| Formula | Space group | Case | Theory | Remark | Result |
|---|---|---|---|---|---|
| PtSeS | R-3m | - | r2SCAN+rVV10 | - | ⟨V_Bader⟩(Pt) 16.8 Å^3; ⟨V_Bader⟩(Se) 23.5 Å^3; ⟨V_Bader⟩(S) 22.5 Å^3 |
| monoclinic WSrBa2O6 | P21/c | - | r2SCAN + spin-orbit coupling | - | VB spin splitting 0.00 meV; α (VB spin splitting) 0.00 eV Å; conduction band spin-splitting energy 0.00 meV; linear spin-splitting coefficient of the conduction band 0.00 eV Å |
| orthorhombic PtCoY2 | Amm2 | - | r2SCAN | - | average net Bader charge per Y atom 1.62 e; average net Bader charge per Co atom -1.16 e; average net Bader charge per Pt atom -2.07 e |
| PtB | R-3m | - | r2SCAN | metallic, and in good metals electrons carry most of the heat | Pugh's ratio B/G 3.13; longitudinal sound velocity 4.45 km/s; vt 2.11 km/s; Debye sound velocity vD 2.37 km/s; Debye characteristic temperature 311 K; minimum phonon thermal conductivity 0.94 W m-1 K-1 |
| trigonal Al2Ga2ScSr | P-3m1 | - | r2SCAN | - | absorptive part of the interband relative permittivity at 3 eV 13; absorptive part of the interband relative permittivity at 5 eV 5.9 |
| tetragonal CrGd2N2H2 | I4/mmm | - | r2SCAN | - | net magnetization 0.00 Bohr magnetons per atom |
| monoclinic Ag2Te3S | Cc | - | r2SCAN+rVV10 | - | C11 47.9 GPa; C12 17.5 GPa; C13 10.3 GPa; C22 71.8 GPa; C23 20.1 GPa; C33 29.3 GPa |
| CdTaSbO6 | P-31c | 121Sb Mössbauer spectrum | r2SCAN | - | Sb Mössbauer isomer shift with respect to InSb 8.11 mm/s; electric quadrupole interaction parameter eQV_zz for antimony -1.26 mm/s; EFG Vzz (Sb) 2.89 ×10²¹ V/m²; EFG asymmetry parameter η at the Sb site 0.00 |
| monoclinic V2Nb2SrO11 | Cm | - | r2SCAN | - | ⟨V_Bader⟩(Sr) 17.3 Å^3; ⟨V_Bader⟩(Nb) 9.0 Å^3; ⟨V_Bader⟩(V) 7.7 Å^3; ⟨V_Bader⟩(O) 16.5 Å^3 |
| tetragonal ZnRh5Mg2As2 | P4/mbm | - | r2SCAN | - | EFG Vzz (Mg) 0.75 ×10²¹ V/m²; EFG asymmetry parameter η at the Mg site 0.06; unsigned quadrupole coupling constant (QCC) of Mg 3.60 MHz; frequency of the uppermost Mg NQR line 1.08 MHz; EFG Vzz (Zn) -0.75 ×10²¹ V/m²; EFG asymmetry parameter η at the Zn site 0.00 |
| monoclinic YTb2Cs3Se6 | C2/m | - | HSE06 | 4f levels left out | theoretical bandgap 2.58 eV |
| orthorhombic ZnGdFrS3 | Cmcm | - | HSE06 | - | theoretical bandgap 3.63 eV |
| monoclinic NbFeO4 | C2/m | - | r2SCAN+U | - | bulk modulus B 177 GPa |
| tetragonal Zn6Au2Ba | P4/mmm | - | r2SCAN | - | spectral reflectance R(λ) at 450 nm 81 %; spectral reflectance R(λ) at 550 nm 73 %; spectral reflectance R(λ) at 633 nm 74 %; spectral reflectance R(λ) at 650 nm 75 % |
| hexagonal GaNi3Te2 | P63/mmc | - | r2SCAN+rVV10 | metallic, and in good metals electrons carry most of the heat | κe at 300 K (Wiedemann–Franz, r2SCAN) 33 W m-1 K-1; Pugh's ratio B/G 1.95; longitudinal sound velocity 3.54 km/s; vt 1.95 km/s; Debye sound velocity vD 2.18 km/s; Debye characteristic temperature 247 K; minimum phonon thermal conductivity 0.60 W m-1 K-1 |
| Y2FeB10 | Pbam | - | r2SCAN | - | N(EF) 0.13 per eV per atom |
| Hf2ZrIr3 | Cmmm | - | r2SCAN | - | maximum ρλ over the transport axes 12.2 ×10⁻¹⁶ Ω m² |
| monoclinic CeSrGe2O7 | C2 | - | r2SCAN shifted to the HSE06 gap | - | direct optical absorption onset E_onset at 1 μm⁻¹ 4.15 eV; theoretical E_onset − Eg 0.06 eV; direct optical absorption onset E_onset at 10 μm⁻¹ 4.37 eV; coefficient of direct absorption for 589 nm light 0.00 per μm; ideal solar cell efficiency for a 0.5 μm thick absorber with direct absorption only 0.0 % |
| orthorhombic Sn2NiCa | Cmcm | - | r2SCAN | - | elastic shear modulus 32.5 GPa; elastic modulus (E) 83.5 GPa; Poisson ratio (ν) 0.28; theoretical density 6.43 g/cm^3; bulk modulus 61.2 GPa; elastic anisotropy index Aᵁ 0.75 |
| hexagonal MoW2S6 | P-6m2 | - | r2SCAN+rVV10 | - | hole eff. mass (ab plane) 0.77 m_e; m*h,∥c 0.78 m_e |
| TiH2Cl3 | P63/mmc | - | HSE06 | - | theoretical smallest valence-to-conduction band separation at the same k-point 2.53 eV |
| rhombohedral Cu6Ti2Sc | R-3m | - | r2SCAN | - | ⟨V_Bader⟩(Sc) 10.4 Å^3; ⟨V_Bader⟩(Ti) 11.0 Å^3; ⟨V_Bader⟩(Cu) 15.1 Å^3 |
| KH2F3 | C2/c | - | r2SCAN shifted to the HSE06 gap | - | direct optical absorption onset E_onset at 1 μm⁻¹ 9.81 eV; theoretical E_onset − Eg 0.16 eV; direct optical absorption onset E_onset at 10 μm⁻¹ 10.46 eV; coefficient of direct absorption for 589 nm light 0.00 per μm; ideal solar cell efficiency for a 0.5 μm thick absorber with direct absorption only 0.0 % |
| orthorhombic IrFeCr2N | Pmm2 | - | r2SCAN | - | E_form -0.27 eV/atom |
| LaAuZn2In | I-4m2 | - | r2SCAN | - | width of the hyperbolic frequency range 0.00 eV; absorptive part ε2 of the interband dielectric function averaged from 800 to 2500 nm 34 |
| monoclinic Al2In4Ca3 | C2/m | - | r2SCAN | - | EFG Vzz (Al) 1.79 ×10²¹ V/m²; EFG asymmetry parameter η at the Al site 0.09; unsigned quadrupole coupling constant (QCC) of Al 6.34 MHz; frequency of the uppermost Al NQR line 1.90 MHz |
| orthorhombic MgBaS2 | Pmmn | - | r2SCAN+rVV10 shifted to the HSE06 gap | - | RI (long-wavelength limit) 2.15; electronic dielectric constant 4.61; 589 nm refractive index 2.23; long-wavelength Δn 0.046; optical birefringence at 589 nm 0.056; Abbe number Vd 19 |
| orthorhombic ZnSc3N | Cmcm | - | r2SCAN | - | magnetisation μ0M 0.11 T; degree of spin polarisation at the Fermi energy -41 % |
| monoclinic Bi4Sc2Ba3 | C2/m | - | r2SCAN+rVV10 | - | E_form -0.99 eV/atom |
| tetragonal Cd2HgMgSe4 | I-42m | - | r2SCAN+rVV10 | - | pressure derivative of the band gap 48.9 meV/GPa; theoretical hydrostatic deformation potential of the gap (dE_g/dlnV) -2.58 eV; theoretical aV (lowest direct gap) -2.58 eV; bulk modulus 52.7 GPa |
| rhombohedral Mn12Ge5 | R32 | - | r2SCAN | metallic, and in good metals electrons carry most of the heat | Pugh's ratio B/G 1.76; longitudinal sound velocity 4.31 km/s; vt 2.45 km/s; Debye sound velocity vD 2.73 km/s; Debye characteristic temperature 331 K; minimum phonon thermal conductivity 0.85 W m-1 K-1 |
| Zr2SbSe2 | R-3m | - | r2SCAN+rVV10 | - | DOS at the Fermi level (SOC included) 0.54 per eV per atom |